Simulation summary

compound; space group; functional; result
tetragonal CuAgAu6; P4/mmm; r2SCAN; "NN Au–Au separation 2.81 Å; Cu–Au nearest-neighbor distance 2.81 Å; Ag–Au nearest-neighbor distance 2.90 Å"
tetragonal In2SnS; I-42d; HSE06; "calculated smallest valence-to-conduction band separation at the same k-point 0.29 eV; calculated energy gap including spin-orbit interaction 0.21 eV; calculated direct gap Eg,dir with spin-orbit coupling included 0.25 eV"
orthorhombic La5CO4; Immm; r2SCAN; "unscreened free-carrier plasma energy ħω_p 4.76 eV; minimum Drude plasma frequency over polarization directions 4.20 eV; lowest plasmon energy 12.88 eV; −ε1/ε2 at 633 nm 0.60; solar absorptivity of the opaque material 44 %; fraction of daylight transmitted by a 10-nm-thick film 71 %"
monoclinic Zr3FeIr2Ga2Al; Cm; r2SCAN; elastic modulus c46 -0.1 GPa
BI3; P63/m; HSE06; "calculated smallest valence-to-conduction band separation at the same k-point 3.73 eV; calculated energy gap including spin-orbit interaction 3.37 eV; calculated direct gap Eg,dir with spin-orbit coupling included 3.44 eV"
orthorhombic Ni2Cu2Zn7; Imm2; r2SCAN; "occupation n_3d per Ni atom 9.1; barycentre of the filled part of the Ni 3d band referenced to the Fermi energy -1.69 eV; occupation n_3d per Cu atom 9.8; barycentre of the filled part of the Cu 3d band referenced to the Fermi energy -3.39 eV; occupation n_3d per Zn atom 10; barycentre of the filled part of the Zn 3d band referenced to the Fermi energy -7.61 eV"
tetragonal BiIn2Te4; P4/nnc; HSE06; "calculated smallest valence-to-conduction band separation at the same k-point 1.61 eV; calculated energy gap including spin-orbit interaction 1.22 eV; calculated direct gap Eg,dir with spin-orbit coupling included 1.31 eV"
monoclinic Ti4Rh3Pd2; C2/m; r2SCAN; "optical absorption per unit volume of a small spherical particle in water between 400 and 700 nm 9.7 μm²/μm³; optical absorption per unit volume of a small spherical particle in water between 700 and 1350 nm 4.5 μm²/μm³"
orthorhombic BaSi; Cmcm; r2SCAN; "NN Si–Si separation 2.45 Å; Ba–Si nearest-neighbor distance 3.40 Å"
Sr2LaMn2O7; I4/mmm; r²SCAN+U; "imaginary part of the interband dielectric function at 3 eV 1.6; imaginary part of the interband dielectric function at 5 eV 3.5"
tetragonal ScCu8; I4/mmm; r2SCAN; "NN Cu–Cu separation 2.47 Å; Sc–Cu nearest-neighbor distance 2.63 Å"
monoclinic C3H8CaNO7P; P21; r²SCAN+rVV10; "ratio of bulk to shear moduli (K/G) 1.71; longitudinal elastic wave velocity (vl) 5.63 km/s; transverse acoustic velocity 3.23 km/s; average sound velocity 3.59 km/s; TD 514 K; minimum lattice thermal conductivity 1.6 W/(m·K)"